crystal; space group; method; result
Sc2GaC; #15; r²SCAN; "electrons per atom (filled shells, Sc 3d) 1.7; electrons per atom (filled shells, Ga 4s) 1.3; band centre from the Fermi level (filled shells, Ga 4s) -5.31 eV; electrons per atom (filled shells, Ga 4p) 2.3; band centre from the Fermi level (filled shells, Ga 4p) -1.54 eV; electrons per atom (filled shells, C 2p) 3.5"
YBr2Cl; C2/m; r2SCAN+rVV10; volume 33 Å³ per atom
Y-114; #9; r2SCAN+U; energy of formation -2.0 eV per atom
ZnTa2(P2O7)3; #14; r²SCAN; "gap slope with pressure -36.7 meV/GPa; calculated gap slope with log volume 1.31 eV; calculated least direct gap slope with log volume 1.64 eV; hydrostatic bulk modulus 35.7 GPa"